DFT results

With PBE0-D3(BJ)//ωB97X-D3(BJ), we obtain for the gas-phase ion-pair formation e⁻ + CF3CHFCHF2 → CHF2CFCF3⁺ + H⁻ + e⁻ (parent molecule: 1,1,1,2,3,3-hexafluoropropane) (remark: not checked against measurements) a thermochemical threshold energy at 0 K of 13.29 eV.

With ωB97M-V//ωB97X-D3(BJ), we obtain for the gas-phase dissociative electron attachment e⁻ + SnCl2(NHMe2) → SnCl2⁻ + HNMe2 (remark: not checked against measurements) a thermochemical threshold energy at 0 K of -0.44 eV.

With B2GP-PLYP-D3(BJ)//ωB97X-D3(BJ), we obtain for the gas-phase dissociative ionization e⁻ + SiCl3(OMe) → SiCl2(OMe)⁺ + Cl + 2 e⁻ (remark: not checked against measurements) a thermochemical threshold energy at 0 K of 11.95 eV.

With r2SCAN-D4//ωB97X-D3(BJ), we obtain for the gas-phase dissociative electron attachment e⁻ + InPhCl2 → InPhCl⁻ + Cl (remark: not checked against measurements) a thermochemical threshold energy at 0 K of 1.59 eV.

With ωB97M-V//ωB97X-D3(BJ), we obtain for the gas-phase dissociative ionization e⁻ + Ir(EtCp)(CO) → Ir(EtCp) + CO⁺ + 2 e⁻ (remark: not checked against measurements; a ground state's spin is unsure) a thermochemical threshold energy at 0 K of 17.00 eV.

With PBE0-D3(BJ)//ωB97X-D3(BJ), we obtain for the gas-phase ion-pair formation e⁻ + Ru(PhEt)(cod) → Ru(PhEt)⁻ + cod⁺ + e⁻ (PhEt: ethylbenzene, cod: 1,5-cyclooctadiene) (remark: not checked against measurements) a thermochemical threshold energy at 0 K of 11.60 eV.

Calculations on the gas-phase dissociative ionization e⁻ + GeMe2(OMe) → GeMe2 + OCH3⁺ (rearranged) + 2 e⁻ with PBE0-D3(BJ)//ωB97X-D3(BJ) (remark: not checked against measurements; a structure keeps a stray imaginary mode) yield a thermochemical threshold energy at 0 K of 9.97 eV.

With r2SCAN-D4//ωB97X-D3(BJ), we obtain for the gas-phase dissociative ionization e⁻ + PdMe → Pd⁺ + CH3 + 2 e⁻ (remark: not checked against measurements) a thermochemical threshold energy at 0 K of 10.42 eV.

Calculations on Cl atom elimination from CClBrI upon gas-phase electron capture to leave the CBrI⁻ anion with ωB97M-V//ωB97X-D3(BJ) (remark: not checked against measurements) yield a thermochemical threshold energy at 0 K of 1.02 eV.

Calculations on the gas-phase ion-pair formation e⁻ + InMe(NEtMe) → InMe⁻ + NEtMe⁺ (rearranged) + e⁻ with r2SCAN-D4//ωB97X-D3(BJ) (remark: not checked against measurements) yield a thermochemical threshold energy at 0 K of 6.13 eV.

Calculations on the gas-phase ion-pair formation e⁻ + Sn(OH)3 → Sn(OH)2⁺ + OH⁻ + e⁻ with r2SCAN-D4//ωB97X-D3(BJ) (remark: not checked against measurements) yield a thermochemical threshold energy at 0 K of 9.53 eV.

Calculations on the gas-phase electron-impact dissociative ionization e + Ni(CO)2(PF3) → Ni(CO)2⁺ + PF3 + 2e with PBE0-D3(BJ)//ωB97X-D3(BJ) (remark: not checked against measurements; the double hybrid and the other functionals disagree) yield a thermochemical threshold energy at 0 K of 8.82 eV.

With B2GP-PLYP-D3(BJ)//ωB97X-D3(BJ), we obtain for the gas-phase dissociative electron attachment e⁻ + ScCp3 → ScCp2⁻ + Cp (remark: not checked against measurements; a ground state's spin is unsure) a thermochemical threshold energy at 0 K of 3.35 eV.

Calculations on the gas-phase dissociative ionization e⁻ + SiH2(nBu) → SiH(nBu)⁺ + H + 2 e⁻ with CCSD(T)//ωB97X-D3(BJ) (remark: not checked against measurements) yield a thermochemical threshold energy at 0 K of 10.48 eV.

With PBE0-D3(BJ)//ωB97X-D3(BJ), we obtain for the dissociative (e,2e) reaction of gas-phase MgClI leading to neutral MgCl and the I⁺ ion (remark: not checked against measurements) a thermochemical threshold energy at 0 K of 13.69 eV.

With r2SCAN-D4//ωB97X-D3(BJ), we obtain for the SiO⁺ + I + 2e⁻ channel in electron ionization of gaseous SiOI (remark: not checked against measurements) a thermochemical threshold energy at 0 K of 12.25 eV.